formula & system & method & remark & mean reaction energy per molecule [eV] & ΔE for re-adding the most weakly bound molecule to the layer [eV] \\
\hline
bare TiN(100) slab & full inhibitor layer of hexafluoroacetylacetone (enol) (bound by Hhfac → C5HO2F6* + ½ H2), A = 1.78 nm², θ = 2.8 molecules nm⁻² & RPBE//r²SCAN+rVV10 & r2SCAN+rVV10 missed its lab check on layers' densities and losses; its electronic state is in doubt; the full layer is bonded otherwise than a lone molecule & -0.56 & 1.14 \\
pristine W(110) & full inhibitor layer of 1,3-diisopropylimidazol-2-ylidene (bound by IiPr → C9H15N2* + ½ H2), A = 1.48 nm², θ = 1.3 molecules nm⁻² & rev-vdW-DF2//r²SCAN+rVV10 & r2SCAN+rVV10 missed its lab check on layers' densities and losses & -3.33 & -3.25 \\
methylated amorphous SiO2 (a model of SiOCH), with 2.8 Si-CH3 and 1.4 OH per nm² & full inhibitor layer of HCOOH (bound by HCOOH + OH* → CHO2* + H2O), 1.45 nm² cell, 1.4 molecules per nm² & ωB97M-V//r²SCAN+rVV10 & r2SCAN+rVV10 missed its lab check on layers' densities and losses; another form might fill its gaps; one patch of a glass that a learned potential made; the full layer is unfavourable at 200 °C and 100 Pa; the slab may have a lower form & 0.25 & 0.47 \\
bare Ru(0001) & full inhibitor layer of butylsilane (bound by SiH3(nBu) → SiC4H10* + H2), 1.57 nm² cell, 6.3 molecules per nm² & r²SCAN+rVV10 & this method missed its lab check on layers' densities and losses; some protons have moved & -2.42 & -1.90 \\
a-Al2O3 with an OH site density of 7.2 sites/nm² & full inhibitor layer of methanethiol (bound by MeSH + OH* → CH3S* + H2O), A = 1.11 nm², θ = 4.5 molecules nm⁻² & rev-vdW-DF2//r²SCAN+rVV10 & r2SCAN+rVV10 missed its lab check on layers' densities and losses; one patch of a glass that a learned potential made; the full layer is unfavourable at 200 °C and 100 Pa; the slab has a lower form & 0.24 & 0.19 \\
Mo(110) surface covered by half a monolayer of oxygen on triply coordinated sites in a (2×1) pattern & full inhibitor layer of butanethiol (bound by BuSH → C4H9S* + ½ H2), A = 1.82 nm², θ = 5.0 molecules nm⁻² & r²SCAN+rVV10 & this method missed its lab check on layers' densities and losses & -1.79 & -1.50 \\